Computed values

Calculations on a slab cut parallel to the (110) plane of Fe2Ge (thickness: approx. 11 Å) with GGA-PBEsol yield a lattice constant a of 4.307 Å, a lattice constant b of 7.743 Å, a mean distance to the nearest neighbour of 2.441 Å and a height between the outermost atoms of 9.124 Å.

Calculations on the point defect Bi(Y) in scheelite-type O4VY (1 in every 4 substituted) with HSE yield a lattice constant a of 5.039 Å, a lattice constant c of 11.31 Å, a mean distance from the doped site to its 8 nearest neighbours of 2.429 Å and a change in volume per atom of 1.930 %.

Calculations on Ta17RuC9 (R3m) with r²SCAN yield a lattice constant a of 9.311 Å and a lattice constant c of 14.74 Å.

With r²SCAN, we obtain for Na substituting for Hf in Hf2Ge (I4/mcm) (1 in 16) a lattice constant a of 6.603 Å, a lattice constant c of 5.306 Å, a mean distance from the doped site to its 15 nearest neighbours of 3.236 Å and a change in volume per atom of 0.954 %.

With r²SCAN+rVV10, we obtain for Ge2Te3 (P-31m) a lattice constant a of 6.938 Å, a lattice constant c of 7.084 Å, a density of 5.939 g/cm³, a mean distance to the nearest neighbour of 2.615 Å and a mean spacing of the layers of 7.084 Å.

Calculations on the point defect Zr(W) (site 1 of 2) in CoRu5W2 (Amm2) (1 in every 8 substituted) with r²SCAN yield a lattice constant a of 4.309 Å, a lattice constant b of 5.436 Å, a lattice constant c of 9.414 Å, a mean distance from the doped site to its 12 nearest neighbours of 2.747 Å and a change in volume per atom of 1.103 %.

With r²SCAN, we obtain for the point defect Mn(Ru) in H4Mg2Ru (Cmcm) (1 in every 8 substituted) a lattice constant a of 6.974 Å, a lattice constant b of 8.325 Å, a lattice constant c of 4.776 Å, a mean distance from the doped site to its 4 nearest neighbours of 1.622 Å and a change in volume per atom of -0.694 %.

With r²SCAN, we obtain for CuNi2O6Te (R3) (remark: doubtful) a lattice constant a of 5.105 Å and a lattice constant c of 13.88 Å.

With r²SCAN, we obtain for a free-standing 2D crystal of As2Se3 a lattice constant a of 3.731 Å, a lattice constant b of 9.715 Å and a height between the outermost atoms of 5.937 Å.

With GGA-PBEsol, we obtain for the point defect Sr(U) in C15 Al2U (1 in every 8 substituted) a lattice constant a of 7.689 Å, a mean distance from the doped site to its 16 nearest neighbours of 3.279 Å and a change in volume per atom of 2.975 %.

Calculations on the point defect Ga(Sn) in AuPd8Sn2 (P-1) (1 in every 6 substituted) with r²SCAN yield a lattice constant a of 4.099 Å, a lattice constant b of 6.487 Å, a lattice constant c of 7.316 Å, a mean distance from the doped site to its 12 nearest neighbours of 2.817 Å and a change in volume per atom of -1.046 %.

With r²SCAN, we obtain for Ge2Hf6Pt (P31m) a lattice constant a of 7.547 Å and a lattice constant c of 3.586 Å.

Calculations on CuSb2Zr6 (P-62m) with r²SCAN yield a lattice constant a of 7.729 Å and a lattice constant c of 3.765 Å.

With r²SCAN+D3(BJ), we obtain for the point defect P(S) (site 3 of 3) in ordered SnS0.75Se0.75Te0.5 (Pm) (1 in every 6 substituted) a lattice constant a of 6.581 Å, a lattice constant b of 3.805 Å, a lattice constant c of 12.71 Å, a mean distance from the doped site to its 3 nearest neighbours of 2.571 Å and a change in volume per atom of -0.032 %.

With r²SCAN, we obtain for the point defect Ag(Zn) (site 1 of 2) in BeO4Zn3 (Pmn2_1) (1 in every 12 substituted) a lattice constant a of 6.298 Å, a lattice constant b of 5.299 Å, a lattice constant c of 5.028 Å, a mean distance from the doped site to its 4 nearest neighbours of 2.206 Å and a change in volume per atom of 1.580 %.

With r²SCAN, we obtain for the point defect As(Sb) in In4N2PSb (Amm2) (1 in every 4 substituted) a lattice constant a of 3.760 Å, a lattice constant b of 7.962 Å, a lattice constant c of 11.50 Å, a mean distance from the doped site to its 4 nearest neighbours of 2.563 Å and a change in volume per atom of -2.533 %.